{"compound": "Al2O3 film on the In-terminated InAs(001) substrate", "system": "mean line of the regular O atoms inside the amorphous Al2O3 in a stack", "method": "PBEsol ΔSCF on HSE06 geometries", "remark": "one small model of the interface", "O 1s binding energy relative to the InAs VBM, calibrated to one measured peak [eV]": 530.93}
{"compound": "bare CoSi2(111) slab whose topmost trilayer is Si–Co–Si", "system": "O atom (bonded to H and C) of intact adsorbed EtCOOH, adsorbed at a surface density of 0.91 × 10¹⁴ per cm²", "method": "PBEsol ΔSCF on r2SCAN+rVV10 geometries", "remark": "its lab check passed, but had no case like this; at best metastable, as a reacted form is lower", "oxygen 1s electron binding energy below the Fermi level after calibration against a single experimental peak [eV]": 533.40}
{"compound": "hydroxylated m-HfO2(-111) slab with 2.3 singly coordinated and 2.3 bridge-bonded OH groups per nm² of surface", "system": "surface O atom (bonded to Hf, and to Hf of the adsorbate; accepting an H bond from O; level with the adsorbate-free surface's top heavy atom) beside the adsorbed product of the step O-Hf(NMe2)3* → O-Hf(NMe2)(NMeCH2)* + HNMe2 (earlier: Hf(NMe2)4 binds at O-H and loses NMe2 as HNMe2), adsorbed at a surface density of 0.76 × 10¹⁴ per cm²", "method": "r2SCAN ΔSCF on r2SCAN+rVV10 geometries", "remark": "its lab check passed, but had no case like this; the product may have lower forms", "O 1s binding energy (referenced to the vacuum level of the adsorbate-free surface, calibrated to one measured line) [eV]": 534.99, "EB(O 1s) − EB(substrate O 1s) [eV]": -0.21, "initial-state term of ΔEB(O 1s) relative to the substrate line [eV]": -0.27, "O 1s core-level shift from the substrate line (final-state part only) [eV]": 0.06}
{"compound": "InGaZnO4 (amorphous, 6.9 surface OH per nm²)", "system": "surface O atom (bonded to H and Ga, and to Al of the adsorbate; donating an H bond to O; 0.2 Å below the adsorbate-free surface's top heavy atom) beside intact adsorbed AlEt3, adsorbed at a surface density of 0.86 × 10¹⁴ per cm²", "method": "r2SCAN ΔSCF on r2SCAN+rVV10 geometries", "remark": "its lab check passed, but had no case like this; one small patch, and a learned potential made the glass; the surface is metastable, as it has a lower form; at best metastable, as a reacted form is lower", "O 1s binding energy (referenced to the vacuum level of the adsorbate-free surface, calibrated to one measured line) [eV]": 537.04, "EB(O 1s) − EB(substrate O 1s) [eV]": 2.49, "initial-state term of ΔEB(O 1s) relative to the substrate line [eV]": 1.13, "O 1s core-level shift from the substrate line (final-state part only) [eV]": 1.36}
{"compound": "SiO2(101) (α-cristobalite, single SiOH: 4.9 nm⁻²)", "system": "O atom (in C5MoO5; bonded to C; accepting an H bond from O; one of 4 alike) of the adsorbed product of the step Mo(CO)6 → Mo(CO)5* + CO, adsorbed at a surface density of 0.61 × 10¹⁴ per cm²", "method": "HSE06 ΔSCF on r2SCAN+rVV10 geometries", "remark": "its lab check passed, but had no case like this; the product may have lower forms", "O 1s binding energy (referenced to the vacuum level of the adsorbate-free surface, calibrated to one measured line) [eV]": 538.73, "EB(O 1s) − EB(substrate O 1s) [eV]": 0.78}
{"compound": "bare hexagonal La2O3(0001)", "system": "surface O atom (bonded to 3 La, and to Mo of the adsorbate; 0.1 Å below the adsorbate-free surface's top heavy atom) beside the adsorbed product of the step MoO2Cl2 → MoO2Cl* + Cl*, coverage 0.83 per nm²", "method": "HSE06 ΔSCF on r2SCAN+rVV10 geometries", "remark": "its lab check passed, but had no case like this; the product may have lower forms; a little less sure, as it converged slowly", "O 1s binding energy (referenced to the vacuum level of the adsorbate-free surface, calibrated to one measured line) [eV]": 533.51}
{"compound": "bare Ru(0001) surface", "system": "O atom (bonded to C, and to 2 Ru of the surface) of intact adsorbed HCHO, adsorbed at a surface density of 0.99 × 10¹⁴ per cm²", "method": "r2SCAN ΔSCF on r2SCAN+rVV10 geometries", "oxygen 1s electron binding energy below the Fermi level after calibration against a single experimental peak [eV]": 530.55}
{"compound": "hydroxyl-terminated α-Al2O3(0001) at a bridging OH coverage of 15.3 nm⁻²", "system": "surface O atom (bonded to H and 2 Al, and to Al of the adsorbate; donating 2 H bonds to O; 0.1 Å above the adsorbate-free surface's top heavy atom) beside the adsorbed product of the step O-AlMe2* + O3 → O-AlMe(OOOMe)* (earlier: AlMe3 monomer binds at O-H and loses Me as CH4), adsorbed at a surface density of 0.73 × 10¹⁴ per cm²", "method": "r2SCAN ΔSCF on r2SCAN+rVV10 geometries", "remark": "its lab check passed, but had no case like this; the product may have lower forms", "O 1s binding energy (referenced to the vacuum level of the adsorbate-free surface, calibrated to one measured line) [eV]": 536.27, "EB(O 1s) − EB(substrate O 1s) [eV]": 2.03, "initial-state term of ΔEB(O 1s) relative to the substrate line [eV]": 1.45, "O 1s core-level shift from the substrate line (final-state part only) [eV]": 0.58}
{"compound": "p(2×2) asymmetric-dimer reconstruction of clean Ge(100)", "system": "O atom (in ClMoO2; bonded to Mo, and to Ge of the surface) of the adsorbed product of the step MoO2Cl2 → MoO2Cl* + Cl*, adsorbed at a surface density of 0.78 × 10¹⁴ per cm²", "method": "r2SCAN ΔSCF on r2SCAN+rVV10 geometries", "remark": "its lab check passed, but had no case like this; the product may have lower forms; less sure, as electrons probably drifted into a level that the hole pulls down", "O 1s binding energy (referenced to the vacuum level of the adsorbate-free surface, calibrated to one measured line) [eV]": 535.13}
{"compound": "clean, distorted cubic TaN(100) surface", "system": "O atom (bonded to C, and to Ta of the surface; accepting an H bond from O) of intact adsorbed acetylacetone (enol), adsorbed at a surface density of 0.65 × 10¹⁴ per cm²", "method": "r2SCAN ΔSCF on r2SCAN+rVV10 geometries", "remark": "its lab check passed, but had no case like this; the thin slab distorts; the surface is metastable, as it has a lower form; the slab is probably too thin, so it may be 0.4 eV off; at best metastable, as a reacted form is lower", "oxygen 1s electron binding energy below the Fermi level after calibration against a single experimental peak [eV]": 531.80}
{"compound": "bare Rh(111) surface", "system": "O atom (in C2CoNO3; bonded to N) of reacted Co(CO)3(NO) (split into C2CoNO3 (on Rh) and CO (on Rh)), adsorbed at a surface density of 1.01 × 10¹⁴ per cm²", "method": "r2SCAN ΔSCF on r2SCAN+rVV10 geometries", "remark": "its lab check passed, but had no case like this; other products may be lower; a charge-transfer final state, so the main line may lie higher", "oxygen 1s electron binding energy below the Fermi level after calibration against a single experimental peak [eV]": 532.26}
{"compound": "hydroxylated m-ZrO2(-111) at a bridging OH coverage of 4.5 nm⁻²", "method": "PBEsol ΔSCF on r2SCAN+rVV10 geometries", "remark": "its lab check passed, but had no case like this", "bulk-like O 1s binding energy at about 5 Å depth (vacuum-level reference, calibrated using one measured line) [eV]": 534.83}
{"compound": "bare TiN(100)", "system": "O atom (bonded to H and C; donating an H bond to N) of intact adsorbed acetic acid, coverage 0.86 per nm²", "method": "PBEsol ΔSCF on r2SCAN+rVV10 geometries", "remark": "its lab check passed, but had no case like this; the hole is probably overscreened in this small cell", "oxygen 1s electron binding energy below the Fermi level after calibration against a single experimental peak [eV]": 533.63}
{"compound": "gaseous carbonyl fluoride (COF2)", "system": "O atom (bonded to C), molecule in vacuo", "method": "HSE06 ΔSCF on r2SCAN+rVV10 geometries", "O 1s XPS binding energy on the vacuum scale with single-line experimental calibration [eV]": 540.65, "O 1s core-level shift with respect to O bound to 2 H atoms in gaseous H2O [eV]": 0.75}
{"compound": "(110) surface of molybdenum with a 2×1 superstructure of oxygen in threefold hollows at half-monolayer coverage", "system": "O atom (in C8H10O2Ru; bonded to C, and to 2 Mo of the surface) of reacted tricarbonyl(2,3-dimethylbutadiene)ruthenium (split into C8H10O2Ru (on Mo and O) and CO (on Mo)), adsorbed at a surface density of 0.89 × 10¹⁴ per cm²", "method": "r2SCAN ΔSCF on r2SCAN+rVV10 geometries", "remark": "its lab check passed, but had no case like this; other products may be lower", "oxygen 1s electron binding energy below the Fermi level after calibration against a single experimental peak [eV]": 531.66}
{"compound": "β-Si3N4(0001) (6.0 OH/nm², 6.0 NH/nm²)", "system": "surface O atom (bonded to Si, and to Hf of the adsorbate; accepting an H bond from N; 0.1 Å above the adsorbate-free surface's top heavy atom) beside reacted Hf(NMe2)4 (turned into C8H25HfN4 (with H from the slab, on O)), adsorbed at a surface density of 0.67 × 10¹⁴ per cm²", "method": "PBEsol ΔSCF on r2SCAN+rVV10 geometries", "remark": "its lab check passed, but had no case like this; the surface is metastable, as it has a lower form; other products may be lower", "O 1s binding energy (referenced to the vacuum level of the adsorbate-free surface, calibrated to one measured line) [eV]": 535.82}